Compound & Symmetry & System & Functional & Remark & Result \\
\hline
triclinic Pt₁₃B₂ & P1̄ & Cuᵢ & r2SCAN & for that concentration alone, with the framework broken & interstitial copper binding energy -1.85 eV \\
HfTi5C6 & C2/m & - & r2SCAN & - & total magnetic moment per atom 0.0 μB/atom \\
orthorhombic AuNi₂Pr₂ & Cmmm & - & r2SCAN & - & bulk modulus B 86 GPa \\
tetragonal ZnSb₂ & P4₃2₁2 & - & HSE06 & - & calculated bandgap 1.4 eV \\
monoclinic Pt₂Ca₅ & C2/c & - & r2SCAN & - & density ρ 4.84 g/cm³; E_hull (compound itself excluded from the hull) -5 meV/atom; E_coh 3.85 eV per atom; Fermi-level density of states 0.53 per eV per atom \\
monoclinic In₃₁AgTe₁₆Se₃₂ & Cm & - & r2SCAN+rVV10 & - & density ρ 5.10 g/cm³; E_hull (compound itself excluded from the hull) 37 meV/atom; E_coh 3.19 eV per atom; Fermi-level density of states 0.00 per eV per atom \\
CrSn15O32 & Fmmm & (211) surface & r2SCAN & - & specific surface energy 1.7 J m⁻² \\
tetragonal InPt₈(301) surface & I4/mmm & - & the study of adsorption in HSE06 (starting from r2SCAN's structures) & - & hybrid-DFT (HSE06) adsorption energy for *H -0.687 eV; energy of adsorption of CO from the Heyd–Scuseria–Ernzerhof (HSE06) functional -1.88 eV; HSE06 adsorption energy difference E_ads(H) − E_ads(CO) 1.19 eV \\
epsilon-FeSi & P2₁3 & - & r2SCAN+rVV10 & - & atomic volume 11 Å^3/atom \\
orthorhombic Nb₁₄Ba₄O₂₃(100) surface & Cmmm & - & r2SCAN & - & E_vac − E_F 2.1 eV \\
wurtzstannite ZnCu₂GeS₄ & - & - & the study of doping limits (r2SCAN+rVV10, against HSE06's band edges) & - & n-type dopability limit below the conduction-band minimum (CBM) 0.96 eV; p-type doping limit above the VBM 0.17 eV \\
monoclinic Au₉Hf & C2/m & - & r2SCAN & - & formation energy per atom -0.2 eV per atom \\
cubic Nb₆Mg₄O₁₉ & I23 & - & HSE06 & - & calculated E_g^dir 3.84 eV; calculated electronic band gap E_g with SOC included 3.84 eV \\
TaCoB & P-62m & - & r2SCAN & - & ⟨γ⟩_Wulff 3.295 J m⁻²; particle flatness (Wulff model) 1.04; elongation of the equilibrium crystal habit 1; sphericity of the Wulff shape 0.96; formation energy of a 5-nanometer particle -0.333 eV per atom \\
CuZn2InS4 & Pmn21 & - & r2SCAN & - & formation energy per atom -0.8 eV per atom \\
rhombohedral ordered Hf₀.₈Ti₀.₂N & R3̄m & Sᵢ & r2SCAN & with the framework broken & interstitial sulfur binding energy -4.79 eV \\